Computed values

1. Si2B3ON5 [Cm]: r2SCAN meta-GGA clamped-ion permittivity ε∞ computed with the r2SCAN functional 3.11
2. GaSbO3 [Pc]: r2SCAN meta-GGA clamped-ion permittivity ε∞ computed with the r2SCAN functional 4.28
3. sodium magnesium chloride NaMgCl3 [R3c]: r2SCAN meta-GGA clamped-ion permittivity ε∞ computed with the r2SCAN functional 2.67
4. thallium indium bromide TlInBr2 [Pmma]: r2SCAN meta-GGA clamped-ion permittivity ε∞ computed with the r2SCAN functional 6.16